otherwise H-covered Si(110), band of the umbrella of GeH3 bonded to Si (one mode per cell) at the reacting site before the step GeH3* → GeH* + H2(g) (at two bonded surface atoms (Si-GeH3 and Si-H)), 1.3 nm² cell / PBEsol (remark: not checked against measurements; rough, from few k-points) / IR intensity per cell summed over both in-plane directions 150 km/mol
amorphous SiO<sub>2</sub> with 4.1 OH/nm², band of the symmetric Si-C stretch of CH3 bonded to Si (mixed with the motion of the slab's own bonds; one mode per cell) at the reacting site after the step O-H* + SiMe3(NMe2) → O-SiMe2(NMe2)* + CH4, lateral cell size 1.5 nm² / PBEsol (remark: not checked against measurements; one small patch, and a learned potential made the glass; the product may have lower forms; less sure, as it couples to atoms that were held) / infrared intensity per cell for polarization perpendicular to the surface 3.9 km/mol